First-principles data

LaYZn₂Ga₂ intermetallic [P3̄m1]
functional: MS1
calculated VBM–CBM gap: 0.00 eV

Fe₂Pd₉Bi intermetallic [I4/mmm], I4/mmm atomic arrangement with 67% mixed pairs
functional: PBEsol+DMFT
remark: not the ground state
calculated VBM–CBM gap: 0.00 eV

ScIn3AlN5 [Imm2], +3% biaxial strain in the (001) plane, other dimensions held
functional: r2SCAN+SOC
calculated VBM–CBM gap: 0.73 eV

ScSeCl7 [P1]
functional: r2SCAN+D3(BJ)
remark: doubtful
directionally averaged hole effective mass (harmonic mean): 6.885 m0

titanium tantalum molybdenum carbide (Ti₂TaMoC₃) [P1̄], P1̄ atomic arrangement with 80% mixed pairs
functional: PET-MAD-S 1.6 (machine-learned potential)
enthalpy of formation: -0.73 eV per atom

Ca₅PdCd₄ intermetallic [P4/mmm]
functional: PET-OMAD-S (machine-learned potential)
minimum optical phonon frequency ω_min at the Γ point (imaginary modes negative): 38.05 cm^-1

Pd₄Pt₃ intermetallic [Imm2]
functional: GAM
density of states within about 0.2 eV of the Fermi energy: 1.996 states/eV per atom

LuZnSn2 [P4/nmm]
functional: DFT (r2SCAN)
a-axis length: 4.281 Å
c lattice constant: 9.709 Å
calculated density: 8.918 g cm⁻³
nearest-neighbor distance averaged over all atoms: 2.926 Å

C₆H₈Al₂O₄ [P1̄], P = 4.5 GPa
functional: rVV10
maximum distance from Al to its first-shell neighbors: 1.933 Å
volumetric strain: -14.04 %

Ta₆Mo intermetallic [I4/mmm], P = 3 GPa
functional: DFT (PBEsol)
density of states within about 0.2 eV of the Fermi energy: 1.141 states/eV per atom

Mg₄WTe₃O₁₆ [C2], -3% equibiaxial strain in (001), other strain components zero
functional: hybrid DFT (HSE06)
nearest-neighbor distance averaged over all atoms: 1.879 Å
shortest Te–neighbor distance in the first coordination shell: 1.817 Å
maximum distance from Te to its first-shell neighbors: 1.992 Å

magnesium scandium sulfide (MgScS₂) [R3̄m]
functional: PET-OMAD-S (machine-learned potential)
enthalpy of formation: -1.67 eV per atom